Calculated properties

rev-vdW-DF2 run on pristine Ag(111), ordered monolayer of the thiol C11H24OS (R-SH → RS* + ½ H2, R = 11-hydroxyundecyl), grafting density 3.97 molecules/nm², 2 per simulation cell (remark: without the metal adatoms that real thiolates bind) finished: number of gauche defects in the tails = 0 per cell, mean number of surface anchoring bonds = 2.5 per molecule, mean S_ads–Ag_surf bond length = 2.58 Å